DFT results

With RPBE + harmonic transition-state theory on rescaled r2SCAN geometries and vibrations, we obtain for F_i diffusion in V2N (divanadium nitride) [P-31m] (easiest diffusion direction, lying in (001)) (remark: not checked against measurements; reaching this path from the most stable site may cost more) a log10 of the diffusion coefficient in m²/s at 100 °C of -13.3, a log10 of the diffusion coefficient in m²/s at 400 °C of -10.3, a log10 of the diffusion coefficient in m²/s at 800 °C of -9.0, an apparent activation energy of the diffusion coefficient at 400 °C of 0.49 eV and a common logarithm of the diffusion frequency factor D₀ in m²/s at 400 °C of -6.6. Calculations on W on Ti's site in tetragonal SrTiO3 [I4/mcm] (net spin 0 μB at charge +2 and 1 μB at charge +1) with DD-r2SCAN (remark: depends on the cell's size; may include a distortion of the host itself; from an extrapolated curve; such barriers missed their lab check, and real ones can be far lower) yield a classical electron trapping barrier from configuration-coordinate potential energy curves, defect charge +2 before capture of 0.04 eV and a ΔEb for e⁻ capture (Marcus), initial charge state +2 of 0.06 eV. Calculations on a surface Pt atom (bonded to 9 Pt, and to O of the adsorbate; level with the adsorbate-free surface's top heavy atom; one of 2 alike) beside the adsorbed product of the step OMe* → O* + CH3* (earlier: OMe is adsorbed alone) on clean Pt(111) surface (adsorption density 0.94 nm⁻²) with r2SCAN on r2SCAN+rVV10 geometries (remark: the program warned about the relaxation's electronic state; the product may have lower forms) yield a Bader atomic charge q(Pt) in the electronic ground state of 0.21 e and a Pt Bader charge (core-hole state, incl. hole charge) of 0.21 e. Calculations on the reaction Ru(PhEt)* → Ru* + PhEt* on Ru(10-11) (PhEt: ethylbenzene) with harmonic transition-state theory on r2SCAN+rVV10//rev-vdW-DF2 (remark: the same calculation in rev-vdW-DF2 missed its lab check on barriers; DFT didn't follow the whole path) yield a log10(k_rev/s⁻¹) at 300 °C, per site at unit coverages of -0.6. Calculations on the transition state in the aqueous cleavage of the B-O bond of B(OH)2-OSi(OH)3 (a cluster model of borosilicate glass) by water (no further explicit waters, etchant at 1 mol/L, direct path with no adduct; at this point: B-O forms, B-O breaks and H transfer) with ωB97M-V/SMD//B3LYP-D4 yield a Wiberg bond order between the central B and the leaving O of 0.24, a partial charge on the central B from IAO population analysis of 0.94 e, an IAO atomic charge on the departing O atom of -1.09 e and a Wiberg bond order (WBO) of the forming boron–oxygen bond of 0.84. Calculations on an O vacancy plus added SH near the interface between amorphous SiO2 and the amorphous InGaZnO4 beneath it (depth in a-InGaZnO4 = 0.8 Å, relative to interface 1) with HSE06 hybrid DFT (remark: one site in one model; the passivant doesn't stay bonded at the defect) yield a net magnetic moment (spin only) in charge state +6 of 1 μ_B and a maximum on-site spin moment from Hirshfeld partitioning, on S, charge state +6 of 0.48 μ_B. Calculations on the Zn_Al–N_O center in corundum (aluminum oxide) (charge 0, spin 1, about C1 symmetry, nucleus: Zn with 5 O at 1.91 to 2.22 Å and 1 N at 2.28 Å, part of the defect, 2.28 Å from the atom with the most spin) with DD-PBE0 on HSE06 geometries yield a CQ(⁶⁷Zn) of 22.9 MHz and a spin density integrated over the atom's Voronoi cell of 0.034 electrons. With HSE06 hybrid DFT, we obtain for the Au_In defect in InAl3As4 [P-43m] (ordered alloy, chemical potentials referenced to the elemental phases) (remark: a lower state may be missing; not checked against measurements) a formation energy E_f of the defect with charge +1 for a Fermi level at the top of the valence band of 2.24 eV and a formation energy E_f of the defect with charge 0 for a Fermi level at the top of the valence band of 2.50 eV.